## Ti8N5 [P-4m2], dilute Re solute
DFT-r2SCAN results
heat of solution of Re on Ti's site: 1.44 eV
heat of solution of Re on Ti's site at saturation: 2.02 eV
change of volume by one atom of Re on Ti's site: -2.0 Å³